Within DFT-PBEsol, GaIn2As2Sb [P3m1] is found to have a density of states within about 0.4 eV of the Fermi level of 0.081 states/eV per atom.